Calculated properties

t-phase HfO2 (P42/nmc) with 6.25 cation % Sr filled layer by layer into adjacent cation planes stacked along [010] of the polar phase and compensating vacancies at 3.12% of the O positions, σ = 0, Hf30Sr2O62 supercell by r²SCAN+rVV10 (remark: the tetragonal cell is distorted, and is tetragonal only on average) → average Born effective charge of Sr 2.59 e, average Born effective charge of Hf 5.21 e, average Born effective charge of O -2.61 e
O interstitial at the asymmetric 22° (10 -9 -1 7)/(5 -11 6 7) grain boundary in hcp Ru, site ranked 55 of 136 by stability with a machine-learned interatomic potential (1 = most stable), 0.84 solute atoms/nm² by LAK + Landauer transport (remark: the same calculation in r2SCAN missed its lab check on pure metals' clean boundaries) → solute contribution to the specific grain boundary resistance -0.007 fΩ m², area-normalized resistance 0.657 fΩ m², electron reflection coefficient R (mean), (10 -9 -1 7) side incidence 50.6 %, electron reflection coefficient R (mean), (5 -11 6 7) side incidence 51.7 %, ballistic Landauer conductance per unit area 0.7781 ×10¹⁵ S/m²
zinc oxide (ZnO), interstitial Cu atom (Cu_i), charge state +1, free-carrier scattering neglected, defect concentration 1 × 10²⁰ cm⁻³ by HSE06 (partly with r²SCAN force constants) + T-matrix and Boltzmann transport (remark: the same calculation in r2SCAN missed its lab check on dopants that give free carriers; the defect's scattering is probably a little low; the longest shear waves are probably too slow) → mean phonon-defect scattering rate τ⁻¹ at a frequency of 0.5 THz 0.046 ns⁻¹, mean phonon-defect scattering rate τ⁻¹ at a frequency of 1 THz 0.52 ns⁻¹
Cl-for-Se substitution in a suspended 2H Janus MoSSe monolayer by rev-vdW-DF2 (remark: not checked against measurements) → formation enthalpy of the neutral defect with respect to Cl2(g) and Se(s) 0.74 eV
gallium nitride (GaN), B substituting for Ga neighboring the N self-interstitial (B_Ga–N_i), charge +1, spin 1, about Cs symmetry, nucleus: N with 1 N at 1.27 Å, 1 B at 1.61 Å and 1 Ga at 2.12 Å, part of the defect and with the most spin by r²SCAN on HSE06 geometries → quadrupolar coupling constant CQ for nitrogen-14 0.91 MHz, spin-up minus spin-down electron count in the atom's Voronoi cell 0.805 electrons
gaseous GaMe2Cl, name: chlorodimethylgallium by ωB97M-V//ωB97X-D3(BJ) → change in cation energy upon geometry optimization from the neutral structure -0.63 eV
a-InGaZnO4 at a low density of 4.75 g/cm³, O atom (bonded to 2 In, 1 Ga and 1 Zn; 2.95 Å from the defect) at an O vacancy holding one H (charge +1; as H on metal; the missing O was bonded to 2 In and 1 Ga; nearest metals Ga at 1.8 Å, In at 2.3 Å, In at 2.4 Å, Ga at 3.3 Å and Zn at 3.4 Å) by r2SCAN (remark: such values missed their lab check; a learned potential made the glass; the sign means little, as η is near 1) → ¹⁷O C_Q 2.51 MHz, ηQ 0.94
baddeleyite-type hafnium oxide, In substituting for Hf neighboring an O monovacancy (InHf–VO), charge -2, spin 1/2, on the O site with 3 Hf at a mean 2.08 Å, about C1 symmetry, nucleus: In with 3 O at 2.17 to 2.36 Å, part of the defect, 3.06 Å from the atom with the most spin by r²SCAN on HSE06 geometries (remark: the sign means little, as η is near 1) → quadrupolar coupling constant CQ of ¹¹⁵In 220 MHz
silicon (Si), single vacancy (VSi), most favourable atomic arrangement for each defect charge by HSE06 → CTL (+2/+1) referenced to the valence band edge, cell volume changed hydrostatically by +1.5% 0.131 eV
gaseous TiCl2(OEt), name: dichloro(ethoxo)titanium by ωB97M-V//ωB97X-D3(BJ) → Ti 3d contribution to the hole orbital after ionisation without geometry relaxation 79 %, Ti 4s contribution to the hole orbital after ionisation without geometry relaxation 12 %, weight of the vertical-ionisation hole orbital outside the span of the occupied free-atom shells 6 %, rms radius of the orbital vacated by ionization without geometry relaxation 1.2 Å
α-Al2O3 (R-3c), interstitial As by r2SCAN (remark: the guest may have taken a host atom's site) → Bader charge of the As atom in charge state +5 2.91 e, Bader charge of the As atom in charge state -3 -2.22 e
Si_In-H complex near the amorphous Al2O3/bixbyite In2O3(001) interface, in the bixbyite In2O3 region, d = 3.7 Å from interface 1 by r2SCAN (remark: one site in one model; this method missed its lab check) → oxygen-hydrogen bond length, charge state +2 0.973 Å, harmonic O-H stretching-mode wavenumber (q = +2) 3623 cm⁻¹, anharmonic O-H stretch wavenumber, charge state +2 3434 cm⁻¹, harmonic O-D stretch wavenumber at charge state +2 2637 cm⁻¹, anharmonically corrected O-D stretch wavenumber for charge state +2 2537 cm⁻¹
indium phosphide (InP), Ag substituting for In (AgIn) by DD-RSH-CAM (remark: may be too deep) → emission FWHM at 300 K for electron capture in charge state -1 0.21 eV
hydroxylated monoclinic ZrO2(-111), with 4.5 bridging OH per nm², surface Zr atom (bonded to 6 O, and to N of the adsorbate; 1.3 Å below the adsorbate-free surface's top heavy atom) beside intact adsorbed SiMe2(NMe2)2, coverage 0.75 per nm² by r²SCAN ΔSCF on r²SCAN+rVV10 geometries (remark: its lab check passed, but had no case like this; its calibration, in a metal, may not carry over; a bond of the surface opens; less sure for a transition metal in a compound) → zirconium 3d5/2 ionisation energy referred to the adsorbate-free surface's vacuum level after calibration against a single measured line 186.30 eV
gas-phase dissociative electron attachment e⁻ + Ir(MeCp)2 → Ir(MeCp) + MeCp⁻ by ωB97M-V//ωB97X-D3(BJ) (remark: not checked against measurements) → 0 K thermochemical threshold energy 3.04 eV
W at the Σ3 (110) twist grain boundary in bcc Mo, substituting for Mo, 2.37 solute atoms per nm² by LAK + Landauer transport (remark: the same calculation in r2SCAN missed its lab check on pure metals' clean boundaries; the solute hardly binds there; the solute's site lies off the boundary plane; may not be converged) → solute contribution to the specific grain boundary resistance 0.009 fΩ m², area-normalized resistance 0.800 fΩ m², average electron reflection coefficient 47.1 %, ballistic Landauer conductance per unit area 0.5886 ×10¹⁵ S/m²
a-Si3N4 with an areal density of 4.3 per nm² for NH2 and 4.3 per nm² for NH, reaction C2H3O2* + H2 → AcOH + H* at a full inhibitor layer of acetic acid (bound by AcOH + NH2* → C2H3O2* + NH3; 4.3 per nm²), 1.16 nm² periodic slab, gas held at 10 Pa by transition-state theory on HSE06-D3(BJ)//r²SCAN+rVV10 (remark: r2SCAN+rVV10 missed its lab check on layers' densities and losses; its edge-sharing tetrahedra may be unusually reactive; one patch of a glass that a learned potential made; the slab has a lower form) → Arrhenius activation energy for reaction from the adsorbed state (250 °C) 2.00 eV, log10(k/s⁻¹) from the adsorbed state at 250 °C -10.0, log10 of the reverse rate constant in s⁻¹ at 250 °C -3.4, Arrhenius activation energy for desorption of the gaseous product at 250 °C 0.61 eV, 250 °C desorption rate constant of the gaseous product, as log10(k/s⁻¹) 10.8, base-10 logarithm of the reactive sticking coefficient, 250 °C -22.6
N_O in a-In2O3, on a threefold-coordinated O site with In neighbors at 2.07, 2.08 and 2.14 Å in the pristine host by r2SCAN (remark: a learned potential made the glass; not checked against measurements, and a related check on crystals missed; the RPA puts such levels lower in energy; one site in one model) → (−/+) charge transition level below the CBM -0.02 eV
gaseous OsBr2, name: osmium dibromide by binary-encounter-Bethe (BEB) theory on Hartree-Fock orbitals with an ωB97M-V threshold (remark: not checked against measurements; Hartree-Fock's electronic state may differ from DFT's) → total electron impact ionisation cross-section at 70 eV 12.4 Å², total electron impact ionisation cross-section at 100 eV 11.8 Å², total electron impact ionisation cross-section at 200 eV 9.09 Å², total electron impact ionisation cross-section at 500 eV 5.23 Å², total electron impact ionisation cross-section at 1000 eV 3.14 Å²
cleavage of the bond between Al and the N(CH3)2 ligand in Al(N(CH3)2)F* yielding AlF* and N(CH3)2* on Al-terminated γ-TiAl(110) by rev-vdW-DF2 → Al-N separation at the saddle point for the dissociating bond 3.29 Å, transition-state imaginary-mode wavenumber with immobile slab atoms, sign dropped 75 cm⁻¹, net Bader charge of the adsorbate at the transition state -1.04 e, zero-point energy correction to the forward activation energy -0.04 eV
V_OH defect (one H inside an O vacancy) in a-In-Ga-Zn-O with In:Ga:Zn = 2:3:1, average over sites by DD-PBE0 (remark: a learned potential made the glass; not checked against measurements; in r2SCAN it would probably ionise first at some sites) → lowest activation energy for one-step transfer of H from metal to oxygen forming OH, charge +1 1.35 eV, lowest single-jump barrier, M–H → M′–H, charge +1 1.27 eV
second intermediate in the aqueous cleavage of the Si-N bond of Si(OSiH3)2(NH2)-NHSiH3 (a cluster model of silicon oxynitride) by H3PO4, 3 further explicit waters, etchant at 1 mol/L, associative path; at this point: adduct by ωB97M-V/SMD//B3LYP-D4 → Si–N(leaving group) Wiberg bond index 0.45, net atomic charge of the silicon centre from intrinsic atomic orbitals 1.85 e, q_IAO(leaving N) -0.94 e
bare Ir(111), C atom (bonded to 3 H and S) of intact adsorbed MeSH, coverage 0.98 per nm² by RPBE ΔSCF on r²SCAN+rVV10 geometries (remark: not checked against measurements) → core-level C 1s binding-energy shift (relative to C bonded to 3 H and S in gaseous MeSH, after adding the adsorbate-free surface's work function) -1.37 eV
an isolated pair of neutral Na and Sc atoms, lowest electronic state found, relative to the separate atoms by scalar-relativistic r²SCAN (remark: not checked against measurements) → two-body interaction energy at 0.125 Å separation 11453.5 eV, two-body interaction energy at 0.15 Å separation 8350.7 eV, two-body interaction energy at 0.2 Å separation 4809.9 eV, two-body interaction energy at 0.25 Å separation 3007.9 eV, two-body interaction energy at 0.3 Å separation 2022.1 eV, two-body interaction energy at 0.35 Å separation 1442.9 eV
amorphous form of Ga2O3, O atom (neighbours Ga at 1.95 Å (which has 3 O), Ga at 1.97 Å (5 O), Ga at 2.00 Å (4 O), Ga at 2.10 Å (5 O); 2.22 Å from the defect) at an O vacancy (charge 0; the missing O was bonded to 3 Ga; nearest metals Ga at 1.6 Å, Ga at 1.6 Å, Ga at 1.9 Å, Ga at 3.4 Å and Ga at 3.5 Å) by LAK on r²SCAN geometries (remark: such values missed their lab check; a learned potential made the glass) → ¹⁷O C_Q -3.27 MHz, ηQ 0.38
As on the Si sublattice at the coincidence-site interface of B20 CoSi(001) and O-terminated α-quartz SiO2(0001), substitutional at the most loosely packed Si site, 1.54 nm² per solute, 8:7 supercell matching, rotation 0°, in-plane strain in SiO2 of 2.9% and 1.8% by r2SCAN (remark: not checked against measurements; an idealized interface, with no sites tried inside the SiO2; the partner has distorted; the host has moments that may be an artifact; the interface was relaxed in a higher electronic state) → solute binding energy relative to a substitutional site in bulk CoSi, negative if bound -1.07 eV
bare Au(111), ordered monolayer of the alkyne C20H38 (R-C≡CH → RCC* + ½ H2, R = octadecyl), 4.58 molecules per nm², 1 per cell by rev-vdW-DF2 (remark: without the herringbone reconstruction) → n(gauche) for the tail bonds 0 per cell, mean number of adsorbate–substrate bonds 3 per molecule, average C–Au bond length (molecule–surface) 2.28 Å
clean copper (111) surface, tricarbonyl(trimethylenemethane)ruthenium adsorbed on a full inhibitor layer of hexanethiol (bound by HexSH → C6H13S* + ½ H2; 6.1 per nm²), less one molecule per cell,, 1.48 nm² surface unit cell by r²SCAN+rVV10 (remark: not checked against measurements) → energy of molecular adsorption, with negative values meaning bound -0.56 eV
CoSi2(111) (bare, Si-Co-Si termination), surface Si atom (bonded to 3 Co, and to N of the adsorbate; level with the adsorbate-free surface's top heavy atom) beside intact adsorbed NMe3, surface coverage 0.91 nm⁻² by r²SCAN ΔSCF on r²SCAN+rVV10 geometries (remark: its lab check passed, but had no case like this) → Si 2p3/2 binding energy (referenced to the Fermi level, calibrated to one measured line) 99.36 eV, ΔEB(Si 2p3/2) relative to the substrate line -0.03 eV, initial-state term of ΔEB(Si 2p3/2) relative to the substrate line 0.09 eV, Si 2p3/2 XPS shift due to final-state effects, measured from the substrate's own peak -0.12 eV
SiGe (F-43m) with Bi on 3.12% of the Ge sites (7.3×10²⁰ cm⁻³), ordered alloy, periodic array of neutral dopants, at the undoped r2SCAN lattice, no spin-orbit coupling by HSE06 on r²SCAN geometries (remark: this method missed its lab check) → EF − E_VBM 1.240 eV, optical (conductivity) effective mass of electrons 0.346 m_e, unscreened plasma frequency 1.71 eV
gas-phase dissociation AlMe(OiPr)⁺ → AlMe⁺ + OiPr by ωB97M-V//ωB97X-D3(BJ) (remark: not checked against measurements) → fragmentation energy at 0 K 4.87 eV
dication [Ni(C2H3N3)2(H2O)4]²⁺ in water, octahedral, triplet, ligand bound by 2 ring N, protonated at ring N ×2; ligand, in any protonation state: 1,2,4-triazole by B3LYP-D4/C-PCM with no outer waters → O–H distance for the bond involving the most positive hydrogen atom 0.971 Å, zero-point energy (ZPE) 586.5 kJ mol⁻¹, CN of Ni 6